Simulation summary

Crystal  Space group  Case  Method  Result
Y2Pt6B  R-3m  -  r2SCAN  heat of formation -1.05 eV per atom
La3CoCu  P-1  -  r2SCAN  bulk modulus K 38 GPa
La2ZrPt3Si4  P-4m2  -  r2SCAN  imaginary part of the interband dielectric function at 0.5 eV 32; imaginary part of the interband dielectric function at 0.75 eV 26; imaginary part of the interband dielectric function at 1 eV 28; imaginary part of the interband dielectric function at 1.25 eV 23; imaginary part of the interband dielectric function at 1.5 eV 22; imaginary part of the interband dielectric function at 2 eV 18
Sc7S  Cmcm  -  r2SCAN  Sc 3d orbital occupancy per atom 1.9; band center ε_3d − E_F of occupied Sc states -0.94 eV; S 3p orbital occupancy per atom 4.8; band center ε_3p − E_F of occupied S states -5.43 eV
C7H14ClN10NdO6  P-1  -  r2SCAN+rVV10  DOS effective mass m*_DOS (holes) 14 m_e; hole effective density of states (Nv) at room temperature 1.3e+21 per cm³; energy separation between the two highest valence bands 0.02 eV
C14H10F4I2N6  P21/c  -  r2SCAN+rVV10  V_zz at the I nucleus 131 ×10²¹ V/m²; asymmetry parameter η of the I EFG tensor 0.04; magnitude of e²qQ/h at the I site 2176 MHz; highest-frequency I NQR line 653 MHz
Sc5HfZn4  P4/mmm  -  r2SCAN  bulk modulus K 82 GPa
Ba4RhO6  R-3c  -  r2SCAN  average electron effective mass 32.00 m_e
TaFe4Pt  F-43m  -  r2SCAN with spin–orbit coupling  Ta orbital moment for magnetization along the a axis -0.065 Bohr magnetons; Fe orbital moment for magnetization along the a axis 0.069 Bohr magnetons; Pt orbital moment for magnetization along the a axis 0.087 Bohr magnetons
Rb2CeU2S6  C2/m  -  r2SCAN+rVV10  closest U–S contact distance 2.76 Å; closest Ce–S contact distance 2.85 Å; closest Rb–S contact distance 3.35 Å
Na5MoO4N  Cmcm  -  r2SCAN  volume per atom 13.6 Å³ per atom
MnGaICl4  C2/m  -  r2SCAN+U+rVV10  effective electron mass at 5° to the ab-plane normal 0.44 m_e; m_e*[010] 0.60 m_e; electron effective mass in a direction tilted 5 degrees from the a axis 0.92 m_e
K2AgU3S8  Cm  -  r2SCAN+rVV10  heat of formation -1.50 eV per atom
NaLaScSbO6  Pc  121Sb Mössbauer spectroscopy  r2SCAN  δ_IS (Sb, rel. to InSb) 8.56 mm/s; nuclear quadrupole coupling constant of antimony 0.40 mm/s; V_zz at the Sb nucleus -0.92 ×10²¹ V/m²; asymmetry parameter η of the Sb EFG tensor 0.89
LaMnNiGe2  I-4m2  -  r2SCAN  imaginary part of the interband dielectric function at 0.5 eV 26; imaginary part of the interband dielectric function at 0.75 eV 20; imaginary part of the interband dielectric function at 1 eV 17; imaginary part of the interband dielectric function at 1.25 eV 15; imaginary part of the interband dielectric function at 1.5 eV 17; imaginary part of the interband dielectric function at 2 eV 17
Sr3Ni3Ga8  Immm  -  r2SCAN  σ_abs/V for a small spherical nanoparticle in water at λ = 400–700 nm 17 μm²/μm³; σ_abs/V for a small spherical nanoparticle in water at λ = 700–1350 nm 5.3 μm²/μm³